According to DFT (r2SCAN), Ti10Si3B17 [Cmcm] (species: O2) has an energy released on O2 uptake of 9.01 eV per molecule and a first-step O2 uptake by mass of 6.4 %.

According to DFT (r2SCAN), TaW2Mo [P1] (species: O2) has an energy released on O2 uptake of 8.35 eV per molecule and a first-step O2 uptake by mass of 1.6 %.

According to DFT (r2SCAN), Ti2TaO2N [P3121] (species: O2) has an energy released on O2 uptake of 9.09 eV per molecule and a first-step O2 uptake by mass of 1.5 %.

At the r2SCAN+rVV10 level, Ir9La4B2 [P-3m1] (species: O2) shows an energy released on O2 uptake of 9.39 eV per molecule and a first-step O2 uptake by mass of 2.1 %.

According to DFT (r2SCAN), AlNb3Zr2GeSi2 [Pnma] (species: O2) has an energy released on O2 uptake of 10.38 eV per molecule and a first-step O2 uptake by mass of 1.2 %.

According to DFT (r2SCAN), Ti4SiB7 [Pmmm] (species: O2) has an energy released on O2 uptake of 9.01 eV per molecule and a first-step O2 uptake by mass of 5.4 %.

According to r2SCAN+rVV10, Sc2CoCaSbI4 [R3m] (species: O2) has an energy released on O2 uptake of 11.86 eV per molecule and a first-step O2 uptake by mass of 1.0 %.

According to DFT (r2SCAN), In4Ti9C6 [P-3m1] (species: O2) has an energy released on O2 uptake of 9.30 eV per molecule and a first-step O2 uptake by mass of 5.0 %.

According to DFT (r2SCAN), Nb8Mn3O16 [Pmna] (species: O2) has an energy released on O2 uptake of 7.71 eV per molecule and a first-step O2 uptake by mass of 6.9 %.

At the DFT (r2SCAN) level, ZrHfC2 [R-3m] (species: O2) shows an energy released on O2 uptake of 9.23 eV per molecule and a first-step O2 uptake by mass of 10.9 %.